First-principles data

compound; symmetry; functional; cell volume per atom [Å^3/atom]
GaAuSe2; Cc; r²SCAN+rVV10; 23.8